{"compound": "zero-bias MIM junction of FE Hf0.5Zr0.5O2(001) (Pca2_1) with Mo(110) on both sides", "system": "film 8 cation planes thick, ordered alloy, bcc Mo coherently strained to the film, abrupt single-domain model, polarization relative to cubic fluorite, Ta for every outermost cation and 1/2 O added per outermost cation at the top interface, polarized away from the top interface", "method": "r2SCAN+rVV10", "remark": "not checked against measurements", "through-thickness electric field in the film (positive along P, negative against it) [MV/cm]": -3.6}